* YTaO4 in I-4m2: LDA elastic constant C13 131.5 GPa, elastic constant C33 211.2 GPa, elastic constant C44 4.93 GPa, ν_VRH 0.422
* VNbC2 in P4/mmm: PBEsol elastic constant C13 126.0 GPa, elastic constant C33 706.9 GPa, elastic constant C44 178.1 GPa, ν_VRH 0.224, longitudinal sound velocity v_l (polycrystalline) 9.376 km/s, transverse sound velocity v_t of the polycrystalline aggregate 5.593 km/s
* ordered AgCl0.5I0.5 in R-3m: GFN1-xTB (tight binding) elastic constant C13 49.36 GPa, elastic constant C33 55.32 GPa, elastic constant C44 17.70 GPa, ν_VRH 0.397, longitudinal sound velocity v_l (polycrystalline) 3.398 km/s, transverse sound velocity v_t of the polycrystalline aggregate 1.406 km/s
* ordered Ge0.1Si0.9 in R3m: GFN1-xTB (tight binding) elastic constant C13 45.56 GPa, elastic constant C33 158.0 GPa, elastic constant C44 40.28 GPa, ν_VRH 0.270, empirically predicted hardness H_V 6.824 GPa, longitudinal sound velocity v_l (polycrystalline) 7.671 km/s
* BaMgS2 in R-3m: PBE elastic constant C13 35.33 GPa, elastic constant C33 98.25 GPa, elastic constant C44 30.46 GPa, ν_VRH 0.309, longitudinal sound velocity v_l (polycrystalline) 4.723 km/s, transverse sound velocity v_t of the polycrystalline aggregate 2.483 km/s
* ordered Hg0.5Zn0.5S in P6_3mc: PBEsol elastic constant C13 48.67 GPa, elastic constant C33 123.3 GPa, elastic constant C44 20.82 GPa, ν_VRH 0.348, longitudinal sound velocity v_l (polycrystalline) 3.954 km/s, transverse sound velocity v_t of the polycrystalline aggregate 1.909 km/s
* ordered chalcopyrite ZnSnP2: r2SCAN elastic constant C13 54.09 GPa, elastic constant C33 114.4 GPa, elastic constant C44 57.15 GPa, ν_VRH 0.252, longitudinal sound velocity v_l (polycrystalline) 5.401 km/s, transverse sound velocity v_t of the polycrystalline aggregate 3.108 km/s
* bct Sn in I4/mmm: PBE elastic constant C13 44.42 GPa, elastic constant C33 45.84 GPa, elastic constant C44 19.91 GPa, ν_VRH 0.420; vs measured: Sn (tetragonal, I41/amd): Poisson's ratio 0.33 (298 K)
* Zn2PI in P3m1: LDA elastic constant C13 11.95 GPa, elastic constant C33 63.25 GPa, elastic constant C44 6.79 GPa
* TiO2 in P4_2/mnm, cell parameters taken from SnO2: PBE elastic constant C13 76.49 GPa, elastic constant C33 222.2 GPa, elastic constant C44 75.72 GPa, ν_VRH 0.158, longitudinal sound velocity v_l (polycrystalline) 6.795 km/s, transverse sound velocity v_t of the polycrystalline aggregate 4.330 km/s; vs measured: unstrained TiO2 (phase not stated): longitudinal speed of sound 9.26 km/s (298 K); unstrained TiO2 (rutile, P42/mnm): Poisson's ratio 0.28, transverse speed of sound 5.04 km/s (isotropic polycrystalline average)
* ordered AlAs0.5Sb0.5 in R3m: PBE elastic constant C13 28.48 GPa, elastic constant C33 115.1 GPa, elastic constant C44 29.46 GPa
* Ga3As2Sb in P3m1: PBEsol (remark: doubtful) elastic constant C13 30.23 GPa, elastic constant C33 127.8 GPa, elastic constant C44 33.49 GPa